According to B3LYP-D4/C-PCM, the second transition state in the aqueous oxidation of the Ge-Ge bond of GeH(OH)2-GeH3 (a cluster model of germanium) by H2O2 (3 further explicit waters, etchant at 1 mol/L, multistep oxidation; at this point: Ge-O forms, Ge-Ge breaks and O-O breaks) has a d(Ge–Ge) for the bond to the leaving group of 2.525 Å and a magnitude of the imaginary wavenumber of 450 cm^-1.
At the B3LYP-D4/C-PCM level, the first transition state in the aqueous cleavage of the Ge-Ge bond of Ge(OH)3-GeH3 (a cluster model of germanium) by HF2⁻ (3 further explicit waters, etchant at 1 mol/L, associative path; at this point: Ge-F forms) shows a d(Ge–Ge) for the bond to the leaving group of 2.428 Å, a magnitude of the imaginary wavenumber of 52 cm^-1, an internuclear distance of the nascent Ge–F bond of 2.640 Å and a forming bond–leaving group bond angle of 78 deg.
At the B3LYP-D4/C-PCM level, the third transition state in the aqueous cleavage of the Ge-Ge bond of Ge(GeH3)(OH)2-GeH3 (a cluster model of germanium) by F⁻ with NH4⁺ (3 further explicit waters, etchant at 1 mol/L, its parts already together, associative path; at this point: H transfer) shows a d(Ge–Ge) for the bond to the leaving group of 4.076 Å and a magnitude of the imaginary wavenumber of 1428 cm^-1.
According to B3LYP-D4/C-PCM, the third transition state in the aqueous cleavage of the Ge-Ge bond of Ge(GeH3)(OH)2-GeH3 (a cluster model of germanium) by OH⁻ with N(CH3)4⁺ (3 further explicit waters, etchant at 1 mol/L, its parts already together, associative path; at this point: H transfer) has a d(Ge–Ge) for the bond to the leaving group of 4.199 Å and a magnitude of the imaginary wavenumber of 1396 cm^-1.